Simulation summary

DD-r2SCANH run on KPS2 [Cc] finished: theoretical band gap = 4.26 eV
DFT (r2SCAN) run on Mg2AgB2 [R-3m], spin-orbit: if heavy finished: logarithmic average phonon frequency ω_log in r2SCAN, including any spin-orbit correction = 36.8 meV, r2SCAN London penetration depth λ_L in the clean limit, including any SOC correction = 36 nm, clean-limit coherence length (r2SCAN, with any SOC correction) = 437 nm, spread of the SC gap Δ(k) over the FS (r2SCAN, incl. any SOC correction) = 433 %, electron–phonon coupling constant times mean square phonon energy (r2SCAN, including any spin–orbit correction) = 1664 meV²
DFT (r2SCAN) run on potassium iodate [#161] finished: theoretical band gap = 3.33 eV [experimental value: KIO3 (P1): optical gap 4.02 eV (single crystal, 298 K, optical absorption edge)]
DFT (r2SCAN) run on palladinite (palladium(II) oxide), (2 0 1) slab finished: surface energy σ = 1.35 J/m²
r2SCAN+rVV10 run on I3 P1 Sb2 Te3 [#157], (10-12) slab finished: surface energy σ = 0.29 J/m²
DFT (r2SCAN) run on Cs2SnBr2F2 [Pnma] finished: net spin moment = 0.00 Bohr magnetons per atom
r2SCAN+rVV10 with independent particles and HSE06's gap run on K1 La1 P2 Se6 [#14] finished: Abbe number (ν_d) = 9.8
DFT (r2SCAN) run on ordered Cs2Hg1.5Zn1.5GeSe6 [#5] finished: net spin moment = 0.00 Bohr magnetons per atom
r2SCAN, with independent particles run on Ru1 Ta2 W1 [#225] finished: optical constant k of the film at 248 nm = 3.15, refractive index n of the film at 248 nm = 2.64
DFT (r2SCAN) run on Mn1 P5 Si1 [#12] finished: net spin moment = 0.00 Bohr magnetons per atom
DFT (r2SCAN) run on Cu3Ge [Fm-3m], (111) surface finished: surface energy σ = 0.87 J/m²
r2SCAN, from the Fermi surface run on Sc2PS [P4/mmm] finished: average Drude plasma frequency = 4.97 eV
DFT-PBEsol run on rutile-type ZrO2 [P42/mnm] finished: shear modulus = 95 GPa, modulus of elasticity in tension = 247 GPa [experimental value: ZrO2 (baddeleyite, P21/c): shear modulus 97 GPa; ZrO2 (phase not stated): Young's modulus 207 GPa (ceramic, typical value)]
r2SCAN0 run on Ba2 K2 O6 Te1 [#15] finished: average volume per atom = 17.0 Å³ per atom
strained cells' stresses (r2SCAN) run on As1 Cd1 P1 [#92], temperature: 600, bands: hse06, carriers: electrons, doping: 19 finished: input longitudinal modulus for the AMSET calculation = 90 GPa
DFT (r2SCAN) run on B2 Cr1 Ga1 O6 [#148], (01-12) slab finished: surface energy σ = 1.34 J/m²
hybrid DFT (HSE06) run on Ca1 S2 Tl2 [#166] finished: minimum vertical separation between the two lowest conduction bands near the CBM (HSE06, up to 5 eV) = 0.63 eV, larger of the average electron and hole effective masses in HSE06 = 1.00 m₀
r2SCAN+U run on Nd3 Ni2 O9 Ta1 [#14] finished: modulus of elasticity in tension = 191 GPa
Boltzmann equation in PET-MAD, on a structure that the potential relaxed and DFT didn't run on Be2 Pd1 S3 [#131], temperature: 300 finished: wave-like tunneling fraction of κ_L at 300 K from the Boltzmann transport equation with a machine learning potential = 0.45 %, fraction of the scattering of heat-carrying phonons arising from four-phonon (4ph) processes at 300 K in a Boltzmann transport calculation with a machine learning interatomic potential (MLIP) = 4.4 %, phonon MFP at 50% of cumulative κ_L at 300 K from the Boltzmann transport equation with an MLIP = 114.4 nm, phonon thermal conductivity along a at 300 K from the BTE with MLIP force constants = 58.75 W m⁻¹ K⁻¹, b-axis lattice thermal conductivity at 300 K (machine-learned interatomic potential, phonon BTE) = 58.75 W m⁻¹ K⁻¹, κ_ph ∥ c (300 K, BTE, ML potential) = 16.17 W m⁻¹ K⁻¹
DFT (r2SCAN) run on Re1 Ta2 W1 [#65], (1 1 2) slab finished: E_vac − E_F = 4.72 eV
r2SCAN+U run on Br4 Cl2 Fe4 O10 Pb1 Sr6 [#115] finished: mass per unit volume = 4.71 g/cc, energy above the lowest-energy combination of other phases = 33 meV atom⁻¹
DFT-PBEsol run on MgCuGe [P4/nmm] finished: mass per unit volume = 5.47 g/cc, energy above the lowest-energy combination of other phases = -11 meV atom⁻¹, DOS at the Fermi level = 0.29 per eV per atom
DFT (r2SCAN) run on Ga1 N2 Y1 [#122] finished: E_form = -1.06 eV per atom
DFT (r2SCAN) run on LaZn2 [P63/mmc] finished: net spin moment = 0.00 Bohr magnetons per atom